Computed values

At the r2SCAN level, BaTm2ZnO5 (Pnma) shows an absolute value of the nuclear quadrupole coupling constant of zinc of 14.7 MHz and a highest pure quadrupole resonance frequency of zinc of 4.41 MHz.